Computed values

MnCo4Al5 (R-3m) | r²SCAN | magnetic moment 0.1 μB/atom
Hf$_2$Ti$_2$C$_3$H (C2/m) | r²SCAN | magnetic moment 0.0 μB/atom
nickel telluride (Ni$_2$Te) (P$\bar{3}$m1) | r²SCAN | magnetic moment 0.0 μB/atom
AgHIF (Cmc2$_1$) | r2SCAN+rVV10 | magnetic moment 0.0 μB/atom
NaMgZnAlTe$_4$ (I$\bar{4}$) | r²SCAN | magnetic moment 0.0 μB/atom
ZnNiB$_2$O$_5$ (P$\bar{1}$) | PBEsol | magnetic moment 0.0 μB/atom
manganese zirconium nitride (MnZr$_4$N$_5$) (I4/m) | r²SCAN | magnetic moment 0.0 μB/atom
erbium manganese nitride (Er$_2$MnN$_3$) (Immm) | r²SCAN (remark: 4f moments left out) | magnetic moment 0.0 μB/atom